{"formula": "La2RhIn4Pb2", "sg": "I4/mmm", "xc": "MACE-MPA-0 (machine-learned potential)", "lowest optical phonon at the zone centre (negative if imaginary) [cm⁻¹]": 36.86}